Co₆BSn₂ (Fm3̄m) by rSCAN (remark: doubtful: the run may have ended in a false, metastable or unconverged electronic or spin state) => N(E) within ~0.4 eV of EF 1.028 states/eV per atom, spin polarisation of the electronic states near the Fermi level -57.03 %, maximum local spin moment 1.177 Bohr magnetons
B2 AlFe, Ir on the Fe site, 1 out of 16 by PBEsol => N(E) within ~0.4 eV of EF 1.086 states/eV per atom, spin polarisation of the electronic states near the Fermi level -56.01 %, total spin moment per cell 9.745 Bohr magnetons, maximum local spin moment 0.881 Bohr magnetons
Ti₃ZrSb₂P₂ (P3m1), neutral P monovacancy (next to 6 Ti), calculated in a cell of 32 atoms by PBEsol => N(E) within ~0.4 eV of EF 0.555 states/eV per atom
RuNiCu2Al4 (Amm2) by HSE06 => N(E) within ~0.4 eV of EF 0.229 states/eV per atom
Ge₅Si₅C₂ (P1), neutral Li interstitial defect, calculated in a cell of 48 atoms by PBEsol => N(E) within ~0.4 eV of EF 0.172 states/eV per atom
Bi₄Se₂S (R3̄m), neutral B interstitial defect, calculated in a cell of 28 atoms by r2SCAN => N(E) within ~0.4 eV of EF 0.270 states/eV per atom
ZrP (R3m), neutral P monovacancy (site 1 of 2), calculated in a cell of 28 atoms by PBEsol => N(E) within ~0.4 eV of EF 0.389 states/eV per atom
MnAg₂GeTe₄ (I4̄2m), neutral Te on the Mn site, calculated in a cell of 32 atoms by PBEsol => N(E) within ~0.4 eV of EF 0.334 states/eV per atom, spin polarisation of the electronic states near the Fermi level 4.80 %, total spin moment per cell 12.81 Bohr magnetons, maximum local spin moment 3.992 Bohr magnetons
NbHf₄C₅ (C2/m), Ti on the Hf site (site 1 of 2), 1 out of 12 by PBEsol => N(E) within ~0.4 eV of EF 0.219 states/eV per atom
Al₅Si (P31m) by BEEF-vdW => N(E) within ~0.4 eV of EF 0.431 states/eV per atom
Zn₂ZrY (Fm3̄m), La on the Y site, 1 out of 8 by vdW-DF3-opt1 => N(E) within ~0.4 eV of EF 0.916 states/eV per atom
Al₆Ni₃CoRu₂ (P3m1), neutral Al on the Ni site (site 1 of 3), calculated in a cell of 36 atoms by SOGGA => N(E) within ~0.4 eV of EF 0.420 states/eV per atom
corundum-type Ti2O3 (R-3c), Au substituting for Ti, 6.25% Au by GFN1-xTB (tight binding) => N(E) within ~0.4 eV of EF 1.462 states/eV per atom
IrCs₂F₆ (Fm3̄m), neutral Ir monovacancy, calculated in a cell of 36 atoms by LDA => N(E) within ~0.4 eV of EF 1.253 states/eV per atom, spin polarisation of the electronic states near the Fermi level -25.93 %, total spin moment per cell 5.823 Bohr magnetons, maximum local spin moment 1.113 Bohr magnetons
Ni₃Ti (P6₃/mmc) by LDA => N(E) within ~0.4 eV of EF 0.408 states/eV per atom
YbCo2 (Fd-3m), Ti substituting for Yb, 12.5% Ti by r2SCAN (remark: doubtful; 4f moments left out) => N(E) within ~0.4 eV of EF 0.844 states/eV per atom, spin polarisation of the electronic states near the Fermi level -69.37 %, total spin moment per cell 20.07 Bohr magnetons, maximum local spin moment 1.611 Bohr magnetons
Pt₃Mn (P6₃/mmc), Cr on the Mn site, Cr doping level: 25% by HISS => N(E) within ~0.4 eV of EF 0.379 states/eV per atom, spin polarisation of the electronic states near the Fermi level -14.97 %, total spin moment per cell 21.99 Bohr magnetons, maximum local spin moment 4.447 Bohr magnetons
GaPt₂Mg (P4/mmm) by HSEsol => N(E) within ~0.4 eV of EF 0.184 states/eV per atom
SnC (C2/m) by SG4 => N(E) within ~0.4 eV of EF 0.279 states/eV per atom
Mn₃Cr₃Te₈ (R3̄m), Se on the Te site (next to 3 Cr and 1 Mn), 1 out of 16 by r2SCAN => N(E) within ~0.4 eV of EF 0.225 states/eV per atom, spin polarisation of the electronic states near the Fermi level 99.68 %, total spin moment per cell 46 Bohr magnetons, maximum local spin moment 4.417 Bohr magnetons
Co₃CdO₄ (Pm3̄m) by WC (remark: not the ground state) => N(E) within ~0.4 eV of EF 1.200 states/eV per atom, spin polarisation of the electronic states near the Fermi level -78.62 %, maximum local spin moment 2.543 Bohr magnetons
Sn₇Fe₅ (I4mm) by r²SCAN+rVV10 => N(E) within ~0.4 eV of EF 0.519 states/eV per atom, spin polarisation of the electronic states near the Fermi level -16.93 %, maximum local spin moment 2.655 Bohr magnetons
Sn₂CuAu (P3̄m1) by PBEsol => N(E) within ~0.4 eV of EF 0.323 states/eV per atom
Zr₄C₃O (Cmmm) by vdW-DF3-opt2 => N(E) within ~0.4 eV of EF 0.264 states/eV per atom